Computed values

[PW91] BiCs (P2_1/c, monoclinic), Cs_i[0], 32-atom cell, Cs-rich (remark: doubtful: it includes the strain energy of another functional's geometry): defect formation enthalpy ΔH_f = 0.34 eV